Simulation summary

GaAlPSb (space group P-4m2), at 4.5 GPa / LDA+SOC (remark: doubtful: the gap is so narrow that the bands may be crossed or inverted) / calculated energy gap: 0.14 eV